Computed values

When the Mg–As complex (Mg_Si–As_Si) in 4H-SiC (4H structure, complex on a Si k-site and a second Si k-site, net charge 0, spin state S = 1/2, approximate point group C1) is calculated with HSE06, the total spin population on the As atoms is 0.00 electrons, the total spin population on the C atoms is 0.91 electrons, the total spin population on the Mg atoms is 0.06 electrons and the total spin population on the Si atoms is 0.03 electrons.
We ran HSE06 on the H–Se complex (H_i–Se_As) in zincblende GaAs (+1 charge state, S = 1/2, near-C3v symmetry) (remark: this charge is never the stable one) and found that its total spin population on the As atoms is 0.19 electrons, its total spin population on the Ga atoms is 0.21 electrons, its total spin population on the H atoms is 0.22 electrons and its total spin population on the Se atoms is 0.37 electrons.